crystal & system & theory & remark & energy of mixing from HfPtSe4 and HfPtS4 as such sheets [meV/atom] \\
\hline
ordered HfPtSe$_{3.5}$S$_{0.5}$ & freestanding sheet & PET-MAD-S 1.6+D3(BJ) (machine-learned potential) & - & 7.648 \\
ordered HfPtSe$_{0.5}$S$_{3.5}$ & freestanding sheet & PET-MAD-S 1.6+D3(BJ) (machine-learned potential) & - & -15.64 \\
ordered HfPtSe$_{1.5}$S$_{2.5}$ & freestanding sheet & PW91 & doubtful: it includes the strain energy of another functional's geometry & -12.89 \\